First-principles data

1. P6Sr (Fddd, no. 70): PET-OMat-S (machine-learned potential) (remark: doubtful: it relaxed to a cell whose proportions differ from the given one's by over 8%) lowest optical phonon frequency at Γ (imaginary shown as negative) -47.44 1/cm
2. SrGa2 (strontium digallide) (P6/mmm, no. 191): MACE-MPA-0 (machine-learned potential) lowest optical phonon frequency at Γ (imaginary shown as negative) 85.54 1/cm
3. AlReV2 (P4_2/mmc, no. 131): PET-OMat-S (machine-learned potential) lowest optical phonon frequency at Γ (imaginary shown as negative) 124.2 1/cm
4. Sc4AsP3S8Se8 (C2): PET-OMat-S (machine-learned potential) lowest optical phonon frequency at Γ (imaginary shown as negative) -42.20 1/cm
5. Mn3Ru5 (I4/mmm, no. 139): DFT (r2SCAN) (remark: not the ground state; doubtful) lowest optical phonon frequency at Γ (imaginary shown as negative) 116.7 1/cm
6. AuPt9Sn2 (P4/mmm, no. 123): PET-OMat-S (machine-learned potential) lowest optical phonon frequency at Γ (imaginary shown as negative) 39.67 1/cm
7. TiMnCoGa (F-43m): MACE-MPA-0 (machine-learned potential) lowest optical phonon frequency at Γ (imaginary shown as negative) 210.4 1/cm
8. Cu3Rh5 (Cmmm, no. 65): DFT (PBEsol) lowest optical phonon frequency at Γ (imaginary shown as negative) 92.10 1/cm
9. GaO3Sb (Pnma, no. 62): PET-OMat-S (machine-learned potential) lowest optical phonon frequency at Γ (imaginary shown as negative) -75.72 1/cm
10. Pb2Pd2Y (I4/mmm, no. 139): DFT (PBEsol) lowest optical phonon frequency at Γ (imaginary shown as negative) -56.90 1/cm, 589 nm reflectivity 45.21 %, real part of the complex refractive index at 589 nm 2.587, extinction coefficient at 589 nm 2.454, real part of the complex refractive index at 193 nm 1.005, extinction coefficient at 193 nm 2.127
11. C6H6GaIO2 (P-1, no. 2): rVV10 lowest optical phonon frequency at Γ (imaginary shown as negative) 41.22 1/cm
12. C3H5N3O4 (Cc, no. 9), under an applied pressure of 3 GPa: PET-MAD-S 1.6+D3(BJ) (machine-learned potential) lowest optical phonon frequency at Γ (imaginary shown as negative) 73.55 1/cm
13. Cd2HgS2Te (Cm, no. 8): PET-OMat-S (machine-learned potential) lowest optical phonon frequency at Γ (imaginary shown as negative) 24.68 1/cm
14. ZrCu4Mg (F-43m): PET-OMat-S (machine-learned potential) lowest optical phonon frequency at Γ (imaginary shown as negative) 104.2 1/cm
15. In3PdPt (P2/m, no. 10): PET-OMat-S (machine-learned potential) lowest optical phonon frequency at Γ (imaginary shown as negative) 51.51 1/cm
16. AlGa4In2P7 (R3m, no. 160): PET-OMAD-S (machine-learned potential) lowest optical phonon frequency at Γ (imaginary shown as negative) 33.40 1/cm
17. MoS2SnTe2 (P-3m1, no. 164): BEEF-vdW lowest optical phonon frequency at Γ (imaginary shown as negative) -36.27 1/cm, 589 nm reflectivity 58.39 %, real part of the complex refractive index at 589 nm 2.517, extinction coefficient at 589 nm 3.439, real part of the complex refractive index at 193 nm 0.957, extinction coefficient at 193 nm 1.761
18. CoMoSi4 (R-3m, no. 166): MACE-MPA-0 (machine-learned potential) lowest optical phonon frequency at Γ (imaginary shown as negative) 81.90 1/cm
19. V2MoSn (Ama2): SevenNet-0 (machine-learned potential) lowest optical phonon frequency at Γ (imaginary shown as negative) 65.02 1/cm
20. C14H10 (P2_1, no. 4), under an applied pressure of 1.5 GPa: r2SCAN+D3(BJ) lowest optical phonon frequency at Γ (imaginary shown as negative) 36.63 1/cm
21. Co2Fe6MnNi (P4mm, no. 99): MACE-MPA-0 (machine-learned potential) lowest optical phonon frequency at Γ (imaginary shown as negative) 88.11 1/cm
22. BaMgP2Zn5 (P4/mmm, no. 123): MACE-MPA-0 (machine-learned potential) lowest optical phonon frequency at Γ (imaginary shown as negative) 42.82 1/cm
23. HfVCoSi2 (I-4m2): MACE-MPA-0 (machine-learned potential) lowest optical phonon frequency at Γ (imaginary shown as negative) -74.42 1/cm
24. Ce4N4PdPt (Cmmm, no. 65): PET-OMat-S (machine-learned potential) lowest optical phonon frequency at Γ (imaginary shown as negative) 69.66 1/cm